Ga2O3/In2O3-doped SnO2 glass (18.6 mol% Ga2O3 and 5.6 mol% In2O3) | r2SCAN+rVV10 (remark: a learned potential made the glass) | ρ 6.366 g/cm3 | elastic modulus (E) 138 GPa | average coordination number of the cations 5.55 | bond length (mean) 2.033 Å | formation energy per atom (E_form) -1.82 eV/atom
amorphous Ta53Si25Sr22 oxide | r2SCAN+rVV10 (remark: a learned potential made the glass) | ρ 5.934 g/cm3 | elastic modulus (E) 71.8 GPa | average coordination number of the cations 5.59 | bond length (mean) 2.092 Å | formation energy per atom (E_form) -3.09 eV/atom
Al2O3-SiO2-HfO2 glass (molar ratio 37.9:38.6:23.4) | r2SCAN+rVV10 (remark: a learned potential made the glass) | ρ 4.153 g/cm3 | elastic modulus (E) 123 GPa | average coordination number of the cations 4.71 | bond length (mean) 1.836 Å | formation energy per atom (E_form) -3.21 eV/atom
SiO2-P2O5-B2O3-La2O3 glass (molar ratio 85.7:5.7:5.1:3.4) | r2SCAN+rVV10 (remark: a learned potential made the glass) | ρ 2.488 g/cm3 | elastic modulus (E) 55.1 GPa | average coordination number of the cations 4.03 | bond length (mean) 1.664 Å | formation energy per atom (E_form) -2.91 eV/atom
amorphous Zn44Si23Sn22In11 oxide | r2SCAN+rVV10 (remark: a learned potential made the glass) | ρ 5.253 g/cm3 | elastic modulus (E) 95.5 GPa | average coordination number of the cations 4.72 | bond length (mean) 1.962 Å | formation energy per atom (E_form) -2.02 eV/atom
TiO2-ZrO2 glass (molar ratio 61:39) | r2SCAN+rVV10 (remark: a learned potential made the glass) | ρ 4.585 g/cm3 | elastic modulus (E) 121 GPa | average coordination number of the cations 6.00 | bond length (mean) 2.026 Å | formation energy per atom (E_form) -3.44 eV/atom
TiO2-Ta2O5 glass (molar ratio 69.3:30.7) | r2SCAN+rVV10 (remark: a learned potential made the glass) | ρ 5.881 g/cm3 | elastic modulus (E) 106 GPa | average coordination number of the cations 5.60 | bond length (mean) 1.948 Å | formation energy per atom (E_form) -3.15 eV/atom
Se58Te31Si6Ge5 glass | r2SCAN+rVV10 (remark: a learned potential made the glass) | ρ 4.669 g/cm3 | elastic modulus (E) 14.9 GPa | mean coordination number 2.29 | bond length (mean) 2.485 Å | formation energy per atom (E_form) -0.0399 eV/atom
amorphous Fe67Hf13B10Co10 | r2SCAN meta-GGA (remark: a learned potential made the glass) | ρ 9.086 g/cm3 | mean coordination number 12.3 | bond length (mean) 2.596 Å | formation energy per atom (E_form) 0.00717 eV/atom
amorphous Hf79Ti11Al10 oxide | r2SCAN+rVV10 (remark: a learned potential made the glass) | ρ 8.345 g/cm3 | elastic modulus (E) 140 GPa | average coordination number of the cations 6.11 | bond length (mean) 2.064 Å | formation energy per atom (E_form) -3.63 eV/atom
S85Se10As5 glass | r2SCAN+rVV10 (remark: a learned potential made the glass) | ρ 2.318 g/cm3 | elastic modulus (E) 9.69 GPa | mean coordination number 2.05 | bond length (mean) 2.118 Å | formation energy per atom (E_form) 0.0708 eV/atom
amorphous Ge7Te77Se16 | r2SCAN+rVV10 (remark: a learned potential made the glass) | ρ 5.427 g/cm3 | elastic modulus (E) 17.9 GPa | mean coordination number 2.29 | bond length (mean) 2.713 Å | formation energy per atom (E_form) 0.0710 eV/atom
ZnO-HfO2-In2O3 glass (molar ratio 66.7:30.8:2.6) | r2SCAN+rVV10 (remark: a learned potential made the glass) | ρ 7.099 g/cm3 | elastic modulus (E) 109 GPa | average coordination number of the cations 4.84 | bond length (mean) 2.041 Å | formation energy per atom (E_form) -2.38 eV/atom
HfO2-La2O3-Sc2O3-Ta2O5 glass (molar ratio 48.5:22:21.2:8.3) | r2SCAN+rVV10 (remark: a learned potential made the glass) | ρ 7.031 g/cm3 | elastic modulus (E) 127 GPa | average coordination number of the cations 6.39 | bond length (mean) 2.222 Å | formation energy per atom (E_form) -3.70 eV/atom
Al2O3-Ta2O5 glass (molar ratio 83:17) | r2SCAN+rVV10 (remark: a learned potential made the glass) | ρ 4.466 g/cm3 | elastic modulus (E) 160 GPa | average coordination number of the cations 4.89 | bond length (mean) 1.849 Å | formation energy per atom (E_form) -3.18 eV/atom
Se56As44 glass | r2SCAN+rVV10 (remark: a learned potential made the glass) | ρ 4.422 g/cm3 | elastic modulus (E) 15.5 GPa | mean coordination number 2.44 | bond length (mean) 2.431 Å | formation energy per atom (E_form) -0.0335 eV/atom